DFT results

| Formula | Functional | Remark | Thermodynamic energy threshold E_thr at 0 K [eV] |
|---|---|---|---|
| gas-phase dissociative electron attachment e⁻ + SbH2(iPr) → SbH2 + iPr⁻ | PBE0-D3(BJ)//ωB97X-D3(BJ) | not checked against measurements | 2.45 |
| the gas-phase ion-pair formation e⁻ + TeO(OH) → Te(OH)⁺ + O⁻ + e⁻ | PBE0-D3(BJ)//ωB97X-D3(BJ) | not checked against measurements | 10.97 |
| gas-phase ion-pair formation e⁻ + InMePh → InPh⁺ + CH3⁻ + e⁻ | CCSD(T)//ωB97X-D3(BJ) | not checked against measurements | 8.36 |
| gas-phase dissociative ionization e⁻ + TiF2(NMe2)2 → TiF(NMe2)2 + F⁺ + 2 e⁻ | PBE0-D3(BJ)//ωB97X-D3(BJ) | not checked against measurements | 23.38 |